r2SCAN gives Ce$_2$P$_3$N$_7$ in C2/c a density of states effective mass for electrons of 11 m_e, an effective density of states for electrons at T = 300 K of 8.9e+20 per cm³, a ΔE to next CB (same spin) of 0.00 eV, a ΔE from CBM to opposite-spin CBM of 0.39 eV, a hole eff. mass of 17 m_e and a hole density-of-states effective mass of 7.5 m_e.

r2SCAN gives La3NbO4Se2F2 in Pnma a density of states effective mass for electrons of 5.0 m_e, an effective density of states for electrons at T = 300 K of 2.8e+20 per cm³, an energy distance from the lowest conduction band to the next of 0.00 eV, a hole eff. mass of 1.3 m_e, a hole density-of-states effective mass of 2.8 m_e and an effective DOS N$_v$ (T = 300 K) of 1.2e+20 per cm³.

r2SCAN+U gives MoO(PO$_4$) in P$\bar{1}$ a density of states effective mass for electrons of 2.9 m_e, an effective density of states for electrons at T = 300 K of 1.2e+20 per cm³, a ΔE to next CB (same spin) of 0.13 eV, a hole eff. mass of 6.3 m_e, a hole density-of-states effective mass of 7.6 m_e and an effective DOS N$_v$ (T = 300 K) of 5.3e+20 per cm³.

r2SCAN gives NaCl$_3$ in Pnma a density of states effective mass for electrons of 6.8 m_e, an effective density of states for electrons at T = 300 K of 4.5e+20 per cm³, an energy distance from the lowest conduction band to the next of 0.00 eV, a hole eff. mass of 6.1 m_e, a hole density-of-states effective mass of 9.6 m_e and an effective DOS N$_v$ (T = 300 K) of 7.4e+20 per cm³.

r2SCAN predicts that CsIrTaO$_6$ in Imma has a density of states effective mass for electrons of 2.3 m_e, an effective density of states for electrons at T = 300 K of 9e+19 per cm³, a ΔE to next CB (same spin) of 0.21 eV, a hole eff. mass of 6.6 m_e, a hole density-of-states effective mass of 6.7 m_e and an effective DOS N$_v$ (T = 300 K) of 4.4e+20 per cm³.

r2SCAN+U gives NaCoHP$_2$O$_7$ in P1 a density of states effective mass for electrons of 25 m_e, an effective density of states for electrons at T = 300 K of 3.1e+21 per cm³, a ΔE to next CB (same spin) of 0.05 eV, a hole eff. mass of 36 m_e, a hole density-of-states effective mass of 12 m_e and an effective DOS N$_v$ (T = 300 K) of 1e+21 per cm³.

r2SCAN+rVV10 gives Rb3KAg2As2 in Pm a density of states effective mass for electrons of 0.53 m_e, an effective density of states for electrons at T = 300 K of 9.7e+18 per cm³, an energy distance from the lowest conduction band to the next of 0.11 eV, a hole eff. mass of 4.0 m_e, a hole density-of-states effective mass of 7.5 m_e and an effective DOS N$_v$ (T = 300 K) of 5.2e+20 per cm³.

r2SCAN gives NaLa$_3$GeS$_7$ in P6$_3$ a density of states effective mass for electrons of 2.0 m_e, an effective density of states for electrons at T = 300 K of 7.3e+19 per cm³, an energy distance from the lowest conduction band to the next of 0.21 eV, a hole eff. mass of 1.3 m_e, a hole density-of-states effective mass of 1.4 m_e and an effective DOS N$_v$ (T = 300 K) of 4.1e+19 per cm³.

r2SCAN gives CsH$_3$P$_2$O$_7$·H$_2$O in P$\bar{1}$ a density of states effective mass for electrons of 0.51 m_e, an effective density of states for electrons at T = 300 K of 9e+18 per cm³, an energy distance from the lowest conduction band to the next of 1.97 eV, a hole eff. mass of 19 m_e, a hole density-of-states effective mass of 16 m_e and an effective DOS N$_v$ (T = 300 K) of 1.7e+21 per cm³.

r2SCAN predicts that Sc$_4$C$_3$ in I$\bar{4}$3d has a density of states effective mass for electrons of 0.95 m_e, an effective density of states for electrons at T = 300 K of 2.3e+19 per cm³, an energy distance from the lowest conduction band to the next of 0.00 eV, a hole eff. mass of 0.21 m_e, a hole density-of-states effective mass of 0.49 m_e and an effective DOS N$_v$ (T = 300 K) of 8.5e+18 per cm³.

r2SCAN predicts that Cu3AuS2 in P1 has a density of states effective mass for electrons of 0.77 m_e, an effective density of states for electrons at T = 300 K of 1.7e+19 per cm³, an energy distance from the lowest conduction band to the next of 0.55 eV, a hole eff. mass of 0.57 m_e, a hole density-of-states effective mass of 0.71 m_e and an effective DOS N$_v$ (T = 300 K) of 1.5e+19 per cm³.

r2SCAN gives CaGa$_2$As$_2$ in R$\bar{3}$m a density of states effective mass for electrons of 0.51 m_e, an effective density of states for electrons at T = 300 K of 9.1e+18 per cm³, an energy distance from the lowest conduction band to the next of 0.46 eV, a hole eff. mass of 0.11 m_e, a hole density-of-states effective mass of 0.16 m_e and an effective DOS N$_v$ (T = 300 K) of 1.6e+18 per cm³.

r2SCAN+U gives Mn5O8 in C2/m a density of states effective mass for electrons of 2.1 m_e, an effective density of states for electrons at T = 300 K of 7.7e+19 per cm³, a ΔE to next CB (same spin) of 0.06 eV, a ΔE from CBM to opposite-spin CBM of 0.65 eV, a hole eff. mass of 2.5 m_e and a hole density-of-states effective mass of 2.9 m_e.

r2SCAN+rVV10 predicts that C$_{12}$H$_4$B$_2$Br$_2$Cl$_4$ in C2/c has a density of states effective mass for electrons of 5.9 m_e, an effective density of states for electrons at T = 300 K of 3.6e+20 per cm³, an energy distance from the lowest conduction band to the next of 0.00 eV, a hole eff. mass of 12 m_e, a hole density-of-states effective mass of 11 m_e and an effective DOS N$_v$ (T = 300 K) of 8.9e+20 per cm³.

r2SCAN+rVV10 predicts that Mg$_2$CdSnCl$_8$ in P2/m has a density of states effective mass for electrons of 1.0 m_e, an effective density of states for electrons at T = 300 K of 2.5e+19 per cm³, an energy distance from the lowest conduction band to the next of 0.71 eV, a hole eff. mass of 1.1 m_e, a hole density-of-states effective mass of 2.4 m_e and an effective DOS N$_v$ (T = 300 K) of 9.3e+19 per cm³.

r2SCAN+rVV10 gives C$_9$H$_7$N$_7$ in Pc a density of states effective mass for electrons of 2.7 m_e, an effective density of states for electrons at T = 300 K of 1.1e+20 per cm³, an energy distance from the lowest conduction band to the next of 0.02 eV, a hole eff. mass of 12 m_e, a hole density-of-states effective mass of 11 m_e and an effective DOS N$_v$ (T = 300 K) of 8.6e+20 per cm³.